Within r²SCAN+D4, orthorhombic SiS (Pnma, #62) is found to have a magnetic moment of 0.00 μB/atom.
Within r²SCAN+rVV10, tetragonal K₄O₂Cl₂ (I4/mmm, #139) is found to have a magnetic moment of 0.00 μB/atom.